LDA gives monoclinic Mn₂F₃I [Cm] (remark: not the ground state) a reciprocal of the direction-averaged inverse hole effective mass of 6.631 m₀ and a max. atomic spin moment m_s of 4.360 μ_B.

r²SCAN predicts that Mg5SSe4 [I4/mmm] (+1.5% biaxial strain in the (001) plane, other dimensions held) has a static ε_r of 23.9.

optPBE-vdW predicts that tetragonal CaCo₂SiGe [I4mm] has an E_form of -0.55 eV atom⁻¹.

PBEsol gives Na2Al2SeS3 [P1] an E_form of -1.15 eV atom⁻¹.